Calculated properties

With RPBE on r2SCAN geometries, we obtain for the point defect Sn_Mo in Mo2C (dimolybdenum carbide) (space group Pbcn) (remark: not checked against measurements) a solution energy (against bulk Sn and bulk Mo) of 3.12 eV.
Calculations on the SiH2Cl2* → SiHCl2* + H* step on Ni-terminated δ-Ni2Si (100) (indexed with b < a < c) bearing a precoverage of 22.9 Ni per square nanometre (supercell area of 1.05 nm²) with r2SCAN+rVV10//rev-vdW-DF2 (remark: the same calculation in rev-vdW-DF2 missed its lab check on clean surfaces' barriers; may include the slab's own magnetism; the saddle is mainly another motion than the bond's breaking) yield a reverse activation barrier from the separately adsorbed products of 2.24 eV and an energy of the transition state relative to the gas-phase reactant of -1.06 eV.